First-principles data

HfVTi2N4 (I4/mmm) / DFT-LDA (remark: not the ground state; doubtful: it includes the strain energy of another functional's geometry) / ΔHf -1.90 eV per atom
Ti2ZnGe (P4/mmm) / r2SCAN+rVV10 / ΔHf -0.46 eV per atom
TaWN2 (Cmc2_1) / DFT (PBEsol) / ΔHf -0.84 eV per atom
TaFe4Pd (F-43m) / vdW-DF-cx (remark: doubtful: it includes the strain energy of another functional's geometry) / ΔHf -0.15 eV per atom
ZrC (P6/mmm) / SevenNet-0 (machine-learned potential) / ΔHf -0.02 eV per atom; vs measured: ZrC (Fm-3m): formation enthalpy -48.5 kcal/mol (298 K)
B4PAs2Sb (Pmm2) / PBEsol+D3(BJ) / ΔHf 0.02 eV per atom
LaC8 (P6/mmm) / RPA@r2SCAN / ΔHf -0.01 eV per atom
Sr2Au (I4/mmm) / HSE06 hybrid DFT / ΔHf -0.47 eV per atom